Calculated properties

Ru2Ir3B3 (P6_3/mmc), (0001) slab, slab: large by DFT (r2SCAN) -> N adsorption energy (r2SCAN) -1.30 eV, O adsorption energy (r2SCAN) -0.08 eV, r2SCAN adsorption energy of N relative to that of O -1.22 eV
LaCuZn4 (P-6m2), (10-10) slab by DFT (r2SCAN) -> N adsorption energy (r2SCAN) -1.44 eV
Mn5RhIr4Pd (I4mm), (001) slab, slab: large by DFT (r2SCAN) -> N adsorption energy (r2SCAN) -0.86 eV, O adsorption energy (r2SCAN) 0.23 eV, r2SCAN adsorption energy of N relative to that of O -1.09 eV
ZrNb3In10 (Amm2), slab: large by DFT (r2SCAN) (remark: −0.99 eV on another face) -> N adsorption energy (r2SCAN) -1.84 eV
Mn3Fe3OsN7 (R3), (14-50) slab, slab: large by DFT (r2SCAN) -> N adsorption energy (r2SCAN) 1.33 eV, O adsorption energy (r2SCAN) 0.93 eV, r2SCAN adsorption energy of N relative to that of O 0.40 eV
Mn31OsN32 (Pm-3m), (001) slab, slab: large by DFT (r2SCAN) -> N adsorption energy (r2SCAN) 1.56 eV, O adsorption energy (r2SCAN) 1.62 eV, r2SCAN adsorption energy of N relative to that of O -0.06 eV
CoNi2Os2Pt4 (I4/mmm), (109) slab, slab: large by DFT (r2SCAN) -> N adsorption energy (r2SCAN) -0.68 eV, O adsorption energy (r2SCAN) -0.12 eV, r2SCAN adsorption energy of N relative to that of O -0.56 eV
Nd4SmTbTa2N8 (C2), (20-1) slab by DFT (r2SCAN) -> N adsorption energy (r2SCAN) -0.04 eV